gaseous BCl2(OEt), name: dichloro(ethoxy)borane / G0W0@ωB97X-D3(BJ)//ωB97X-D3(BJ) (remark: not checked against measurements) / BE of occupied level 14 (levels counted from the highest, degeneracies grouped): 21.6 eV / BE of occupied level 15 (levels counted from the highest, degeneracies grouped): 25.0 eV / BE of occupied level 16 (levels counted from the highest, degeneracies grouped): 25.4 eV / BE of occupied level 17 (levels counted from the highest, degeneracies grouped): 26.2 eV / BE of occupied level 18 (levels counted from the highest, degeneracies grouped): 32.6 eV
cubic RuSi (Pm-3m, no. 221), (001)[100] shear loading, all other σ_ij = 0 / DFT (r2SCAN) / linear-elastic shear modulus: 75 GPa
monoclinic ZrO2 (P21/c), Mg on Zr's site next to a vacancy of O, charge -1, spin 1/2, on the O site with 3 Zr at a mean 2.09 Å, about C1 symmetry, nucleus: O with 3 Zr at 2.09 to 2.24 Å and 1 Mg at 2.36 Å, 4.46 Å from the atom with the most spin / PBEsol on HSE06 geometries / isotropic hyperfine interaction with the oxygen-17 nucleus: -8.16 MHz / anisotropic ¹⁷O hyperfine coupling constant b (A∥ = a + 2b): -3.72 MHz / C_Q(¹⁷O): 1.22 MHz / integrated spin magnetization in the atom's Voronoi volume: 0.047 electrons
in-plane diffusion of S in the Σ3 (112)/[1-10] symmetric tilt GB of BCC Mo / DFT (r2SCAN) (remark: this method missed its lab check) / Q along [1-10] (formation + migration): 2.30 eV / Q along [11-1] (formation + migration): 2.38 eV / change in diffusion activation energy from bulk to boundary (direction of lowest activation energy): -0.59 eV / Q_gb − Q_v + E_seg (minimum over directions, E_seg < 0 for segregation): -1.26 eV
clean W(110) surface, band of the in-plane vibration of H bonded to three W (the lower in wavenumber of 2 such; one mode per cell) at the reacting site after the step EtSH → SEt* + H* (EtSH dissociates at a bond to H), simulation cell of 1.1 nm² / DFT (PBEsol) (remark: such values missed their lab check in r2SCAN+rVV10; the product may have lower forms) / harmonic vibrational frequency: 753 cm^-1
non-crystalline In-Ga oxide of metal composition In:Ga = 1:2, O atom (bonded to 2 In and 1 Ga; 3.10 Å from the defect) at an O vacancy holding one H (charge +1; as H on metal; the missing O was bonded to 1 In and 2 Ga; nearest metals Ga at 1.7 Å, In at 2.0 Å, Ga at 2.6 Å, Ga at 3.3 Å and In at 3.4 Å) / HSE06 on r2SCAN geometries (remark: such values missed their lab check; a learned potential made the glass) / ¹⁷O C_Q: 5.42 MHz
Co at the Ir/β-Si3N4 coincidence phase boundary, (111) plane of Ir against (0001) plane of β-Si3N4, substituting on the most compressed Ir site, one solute atom per 1.60 nm², matched at 25:3 surface cells, rotated by 30°, Si3N4 strained by 3.2% and 3.2% / DFT (r2SCAN) (remark: not checked against measurements; an idealized interface, with no sites tried inside the Si3N4) / segregation energy relative to a substitutional site in bulk Ir (negative = favorable segregation): -0.15 eV
InN (P63mc) with O on 6.25% of the N sites (2.0×10²¹ cm⁻³), periodic array of neutral dopants, at the undoped r2SCAN lattice, no spin-orbit coupling / DFT (r2SCAN) (remark: the same calculation in HSE06 missed its lab check) / absorption-edge upshift ΔE (undoped host + jellium, same electron concentration n): 2.300 eV / electron effective mass from the plasma frequency (undoped host in jellium, same n): 0.577 mₑ / unscreened ω_p of the jellium-compensated pristine host at equal electron concentration: 2.19 eV
tetragonal TiAlN2 (I41/amd, no. 141), Br interstitial, energetically most favorable site, Br supplied by HBr precursor, H2 given off / RPBE on rescaled r2SCAN geometries (remark: not checked against measurements; the small cell strains the interstitial, raising its energy) / heat of solution without zero-point correction: 10.00 eV / zero-point-corrected dissolution energy (zero-point term from r²SCAN): 10.02 eV
low-cristobalite SiO2(101) carrying 4.9 single (Q³) SiOH groups per 100 Å², reaction Mg-O-H* + AlMe3 → Mg-O-AlMe2* + CH4 (next cycle's ligand exchange; following O-H* + MgCp2 → O-Mg(C5H5)* + CpH and then O-Mg(C5H5)* + H2O → O-Mg(OH)* + CpH; the grafted Mg is bonded to two O and one OH of the surface), simulation cell of area 1.63 nm² / transition-state theory on RPBE//r2SCAN+rVV10 (remark: r2SCAN+rVV10 missed its lab check on barriers; the reference surface relaxed to a lower form; the starting fragment isn't quite the equation's; the surface rearranged as it relaxed) / log10 of the reaction rate per free site (s⁻¹) from the gas phase at 1 Torr and 300 °C: -1.8 / log10 of the reaction rate per free site (s⁻¹) from the gas phase at 1 Torr and 400 °C: -1.3
luzonite Ga0.75Al0.25As, Bi-on-Ga substitution, alloy with ordered site occupancies / DFT (r2SCAN) / no. of unpaired electrons for defect charge +2: 0.0 / no. of unpaired electrons for defect charge +1: 1 / no. of unpaired electrons for defect charge 0: 0.0 / local magnetic moment on the Bi atom in charge state +1, within its PAW sphere: -0.01 μB
SiO2 on a 4H-SiC(1-100) substrate, O atom (bonded to 1 C at 1.45 Å and 1 Si at 1.63 Å with an angle of 118°; 2.6 Å from the defect's centre; 1.0 Å into the amorphous SiO2 from the interface) at a Si dangling bond (backed by three C) (charge -1; 0.2 Å into the 4H-SiC from the interface) in a stack / HSE06 ΔSCF (remark: atoms' shifts narrowly missed their lab check; one small model of the interface) / O 1s chemical shift from the average binding energy in the bulk-like region of the amorphous SiO2 in the absence of the defect: -1.65 eV
GaSb (F-43m), Mg on Ga's site at the Ga core of the 30° Shockley partial, Burgers vector 1/6⟨112⟩, line along ⟨110⟩, glide plane (111), core structure: glide set, with its core atoms paired along the line, one defect per 17.3 Å of line / HSE06 on r2SCAN geometries (remark: the same calculation in r2SCAN missed its lab check in Si; includes the potential of a charged line, which depends on the cell; an electronic state is unsure) / binding energy to the dislocation in charge state -1 (positive = attractive): 0.22 eV
gas-phase protolysis Hf(N(CH3)2)4 + CH3CH(CH3)OH → Hf(CH3CH(CH3)O)(N(CH3)2)3 + HN(CH3)2 / PBE0-D3(BJ)//ωB97X-D3(BJ) (remark: the same calculation in ωB97M-V missed its lab check on transition metals' reaction enthalpies) / ΔH of reaction at 298 K: -71.9 kJ/mol
fluorinated wz-ZnO(10-10), 11.9 F nm⁻², ligand transfer F* + Htfac → tfac* + HF (tfac = trifluoroacetylacetonate), which hands tfac to a top Zn atom (originally bonded to 4 F and 1 O), cell area 1.34 nm² / transition-state theory on ωB97M-V//r2SCAN+rVV10 (remark: r2SCAN+rVV10 missed its lab check on barriers; a higher saddle may lie on the way; the barrier may be largely the molecule's release from another site; the products lie above the transition state; the surface is metastable, as it has a lower form) / log10 of the surface reaction rate constant in s⁻¹ at 150 °C, from the adsorbed state: 6.3 / log10 of the surface reaction rate constant in s⁻¹ at 250 °C, from the adsorbed state: 7.4 / log10 of the surface reaction rate constant in s⁻¹ at 350 °C, from the adsorbed state: 8.1
the reactant complex of the gas-phase protolysis B(CH3)3 + CH3CH2OH → B(CH3)2(OCH2CH3) + CH4, singlet / PW6B95-D3(BJ)//ωB97X-D3(BJ) (remark: not checked against measurements) / H(298 K) − ΣH(free reactants, 298 K): -18.5 kJ/mol
α-AlF3(01-12) at its sixfold site, ligand transfer F* + TiCl4 → Cl* + TiFCl3, which hands Cl to a top Al atom (originally bonded to 6 F; already with 2 Cl in place of as many F), 1.92 nm² cell / rev-vdW-DF2//r2SCAN+rVV10 (remark: not checked against measurements) / initial-state adsorption energy E_ads (negative values indicate binding): -1.22 eV
reaction of HF with InCl2(H2O)–NHIn(OH)2(H2O) (model compound for InN) that cleaves the In–N linkage in aqueous solution, 3 additional explicit H₂O, etchant at 1 mol L⁻¹, path starting with binding of the new group at the metal center / ωB97M-V/C-PCM//B3LYP-D4 (remark: this method missed its lab check; the change with temperature is unreliable; the metal has fewer neighbors than in many solids, so may react far more easily than its film; the metal may hold too few waters; ωB97M-V's barriers on metals are below measured ones; forms with a further bridge, which can be much lower, were left out) / decadic logarithm of the Eyring–Polanyi rate per bond in s⁻¹ at 80 °C with etchant at 1 mol dm⁻³: 5.2
non-crystalline Ga-Zn oxide of metal composition Ga:Zn = 1:2, Zn atom (bonded to 4 O; 3.62 Å from the defect) at interstitial H (charge -1; as H on metal; nearest metals Zn at 1.6 Å, Ga at 2.9 Å, Zn at 3.0 Å, Zn at 3.2 Å and Ga at 3.4 Å) / LAK on r2SCAN geometries (remark: such values missed their lab check; a learned potential made the glass; usually not the lowest form at this charge) / nuclear quadrupole coupling constant C_Q of ⁶⁷Zn: 49.6 MHz
polar orthorhombic HfO2 (Pca21, no. 29), Ti-on-Hf substitution paired with an Al-on-Hf substitution, charge 0, spin 1/2, about C1 symmetry, nucleus: Hf with 7 O at 2.02 to 2.26 Å, 2.23 Å from the atom with the most spin / r2SCAN on HSE06 geometries (remark: a lower, rearranged state exists; the electron may be partly the host's own; the isotropic part lacks core polarization) / Hf-177 isotropic HFCC: -10.7 MHz / ¹⁷⁷Hf anisotropic hyperfine parameter b (A∥ = a + 2b): -0.31 MHz
Si(001)-2×1 with all other surface sites capped by H, band of the antisymmetric Si-H stretch of SiH3 bonded to Si (2 modes per cell) at the reacting site after the step SiH3CH3(g) → SiH3* + CH3* (at the two atoms of one dimer (bare Si and bare Si)), simulation cell of 2.4 nm² / rev-vdW-DF2 (remark: the product may have lower forms) / d_avg of the bonds involved in the stretching mode: 1.498 Å
amorphous SiOₓ with x = 1.5 (modelled as Si44O66), reaction Si-Si + HCl → Si-Cl + H-Si of one molecule with one Si-Si bond, at the bond with the lowest transition state found / r2SCAN+rVV10 (remark: barely checked against measurements; the glass is a bond-switching model; probably about 0.2 eV too low, to judge by coupled cluster on molecules) / E_act with respect to the molecule's most favorable state next to the bond: 1.13 eV
trigonal Ni2Al3 (P-3m1, no. 164), Pt-on-Ni substitution / RPBE on r2SCAN geometries (remark: not checked against measurements) / heat of solution of platinum (references: bulk Pt and bulk Ni): -0.80 eV
bare C54-phase TiSi2(001), surface Si atom (bonded to 4 Ti, and to Si of the adsorbate; 0.1 Å above the adsorbate-free surface's top heavy atom) beside reacted SiMe3(OMe) (split into C3H9Si (on Si and Ti) and CH3O (on Ti)), at a coverage of 0.64/nm² / r2SCAN ΔSCF on r2SCAN+rVV10 geometries (remark: its lab check passed, but had no case like this; the thin slab distorts; the surface is metastable, as it has a lower form; other products may be lower) / Si 2p3/2 core-level binding energy relative to E_F (calibrated against one experimental peak): 99.14 eV / Si 2p3/2 binding energy shift relative to the substrate peak: 0.17 eV / initial-state Si 2p3/2 chemical shift referenced to the substrate signal: 0.30 eV / relaxation contribution to the Si 2p3/2 chemical shift with respect to the substrate peak: -0.13 eV
a-La2Si2O7, one H2O molecule / r2SCAN+rVV10 (remark: not checked against measurements; a learned potential made the glass; for the intact gas, which may also react with the glass; in some cells what the saddle joins is unconfirmed, or the barrier is only a lower bound for its path, or a lower path may be missing) / median of E_TS − E_gas for permeation over 5 cells (TS: highest point of the easiest path through the glass, gas: free-gas reference state): 0.74 eV / zero-point-corrected permeation barrier (maximum along the most favorable pathway through the glass, referenced to the isolated gas-phase species, median of 5 simulation cells): 0.83 eV
O vacancy with added NH near the interface of amorphous Al2O3 on ZnO(11-20), d_int = 0.5 Å (in a-Al2O3, from interface #1) / hybrid DFT (HSE06) (remark: one site in one model; a lower structure may be missing; its depth differs with its charge; not checked against measurements) / dissociation energy into the defect plus a free NH radical (positive if bound), charge +2 conserved: 1.60 eV / E_bind (> 0 for bound) with respect to free NH•, E_F at VBM(ZnO): 1.60 eV / E_bind (gas-phase NH radical reference, >0 = bound), E_F at midgap of ZnO: 1.60 eV
amorphous In-Ga-Zn oxide (In:Ga:Zn = 5:1:3), O atom (bonded to 1 In, 1 Ga and 2 Zn; 3.28 Å from the defect) at an O vacancy holding two H (charge 0; as two H on metals; the missing O was bonded to 2 In and 2 Zn; nearest metals In at 2.1 Å, Zn at 2.3 Å, In at 2.4 Å, Zn at 2.6 Å and Zn at 3.7 Å) / LAK on r2SCAN geometries (remark: such values missed their lab check; a learned potential made the glass) / ¹⁷O C_Q: -3.31 MHz
Ge(100)-(2×1), with one H on each dimer atom, N atom (in C8H24N4Ta; bonded to 2 C and Ta; N-C 1.45 Å, N-Ta 1.97 Å; one of 3 alike) of the adsorbed product of the step Ge-H* + Ta(NMe2)5 → Ge-Ta(NMe2)4* + HNMe2, coverage 0.78 per nm² / PBEsol ΔSCF on r2SCAN+rVV10 geometries (remark: its lab check passed, but had no case like this; the product may have lower forms) / N 1s core ionization energy (relative to the vacuum level of the surface with no adsorbate, calibrated using one experimental peak): 403.42 eV
cubic Y2O3 (Ia-3), Al on Y's site, on the Y site with 6 O neighbours at a mean 2.28 Å, net spin 0 μB at charge 0 and 1 μB at charge -1 / DD-r2SCAN (remark: the host also self-traps holes; such values missed their lab check) / vertical emission energy for radiative hole capture at charge state -1: 4.68 eV
cubic ordered Ga0.25Al0.75P (P-43m, no. 215), B-on-Al substitution, alloy with ordered site occupancies / r2SCAN with HSE06 band edges / only stable charge state: 0.00 e
InGaZnO4 (P2/m), Li on Zn's site next to Mg on Zn's site, Ga and Zn ordered in rows, charge 0, spin 1/2, about C1 symmetry, nucleus: Zn with 4 O at 1.97 to 2.03 Å, 2.03 Å from the atom with the most spin / hybrid DFT (HSE06) (remark: the isotropic part lacks core polarization) / isotropic hyperfine coupling constant of ⁶⁷Zn: -13.9 MHz / b(⁶⁷Zn) (hyperfine convention A∥ = a + 2b): -0.75 MHz
Bi-doped ZnO (P63mc, 6.25% of Zn sites substituted, 2.6×10²¹ cm⁻³), periodic neutral impurities, r2SCAN lattice of the undoped host, spin-orbit coupling neglected / HSE06 on r2SCAN geometries (remark: this method missed its lab check; the Fermi level is uncertain) / Fermi level with the valence band maximum set to zero: 4.003 eV / optical band gap widening: 1.728 eV